Q: What does DFT (PBEsol) give for tetragonal TaAgGe2 in P4/nmm?
A: The density of states N(E) averaged over approximately EF ± 0.2 eV is 0.325 states/eV per atom, the Voigt–Reuss–Hill shear modulus is 60.27 GPa, the Hill-averaged Young's modulus is 159.2 GPa, the elastic stiffness constant C11 is 219.8 GPa, the elastic stiffness constant C12 is 158.7 GPa and the elastic stiffness constant C13 is 97.32 GPa.

Q: What does HSE06 hybrid DFT give for tetragonal Ag4RhNi in I422?
A: The calculated electronic band gap is 0.00 eV.

Task: estimate the MS1 result for tetragonal RbNaCa2P2 in P4mm.
Answer: enthalpy of formation -0.80 eV atom⁻¹

Q: What does PET-OMAD-S (machine-learned potential) give for Sn3C5 in P-43m?
A: The atomic volume is 12.8 Å³/atom.

Task: estimate the DFT (PBEsol) result for orthorhombic Ta3Ti2W in Cmmm (remark: without LO-TO splitting).
Answer: highest phonon wavenumber at q = 0 (without LO–TO splitting) 229 cm^-1

Q: What does TPSSh give for monoclinic Sr2AlTaO6 in C2/m?
A: The calculated electronic band gap is 4.63 eV.

Task: estimate the DFT (PBEsol) result for tetragonal HgGa2SnAs4 in I-42m (remark: doubtful).
Answer: phonon thermal conductivity κph in the plane normal to c at room temperature 5.145 W/(m K)

Measurements on unstrained GaN (zincblende, F-43m) find a band gap of 3.3 eV (0 K, direct).
Task: estimate the HSE06 hybrid DFT result for zinc-blende GaN (under +4.5% shear between [110] and [001]).
Answer: calculated electronic band gap 2.82 eV

Task: estimate the r2SCAN meta-GGA result for K2Ba2AsP in P-4m2.
Answer: lattice parameter along the a axis 5.459 Å, c 7.724 Å, density 3.309 g cm⁻³ and average nearest-neighbor distance 3.330 Å

Task: estimate the HSE06 hybrid DFT result for hexagonal CaRh3GaGe in P-6m2.
Answer: bulk modulus B 145 GPa

Q: What does PET-MAD-S 1.6 (machine-learned potential) give for monoclinic Ba3SrPt2I2 in Pm?
A: The Voigt–Reuss–Hill shear modulus is 12.31 GPa, the Hill-averaged Young's modulus is 32.34 GPa, the highest zone-center phonon frequency of the computed cell is 130.6 cm^-1, the mixing enthalpy with respect to P21/m Sr2PtI and P21/m Ba2PtI is -7.326 meV/atom, the ν (Hill average) is 0.313 and the polycrystalline longitudinal elastic wave velocity vl is 2.611 km s⁻¹.

Task: estimate the AM05 result for triclinic Cs2Be2Br3Cl3 in P1.
Answer: me* 0.38 m_e

Task: estimate the optPBE-vdW result for tetragonal Rb5AuI4 in I4/mmm (+1% (001) biaxial strain).
Answer: atomic volume 50.6 Å³/atom

Task: estimate the B1WC result for AsNO in Cc (on the lattice of PNO).
Answer: calculated electronic band gap 4.00 eV

Task: estimate the mBJ result for rhombohedral MgHg4S4Se in R3m.
Answer: me* 0.13 m_e

Q: What does GFN1-xTB (tight binding) give for rhombohedral ordered Bi2Se0.5Te2.5 in R-3m (uniaxial strain ε = -0.8% along [1-100])?
A: The elastic strain energy is 0.170 meV/atom and the σ (uniaxial, tension positive) is -0.207 GPa.